DFT results

compound, space group, theory, volume by the RPA [Å³ per atom]
monoclinic AgMgGaSe3, No. 8, the RPA on the volume (on r2SCAN's orbitals), 25.16
Ag2Al2Te3Se, C2, the RPA on the volume (on r2SCAN's orbitals), 28.98
Co4Al5Si, C2/m, the RPA on the volume (on r2SCAN's orbitals), 13.48
rhombohedral Sc4P3Te, No. 166, the RPA on the volume (on r2SCAN's orbitals), 20.09
tetragonal MgZn2P2, No. 115, the RPA on the volume (on r2SCAN's orbitals), 19.54
Na2IrO3, C2/m, the RPA on the volume (on r2SCAN's orbitals), 11.26
orthorhombic Sc3Ag4Al4, No. 71, the RPA on the volume (on r2SCAN's orbitals), 18.34
tetragonal GaTh5Se4, No. 87, the RPA on the volume (on r2SCAN's orbitals), 26.37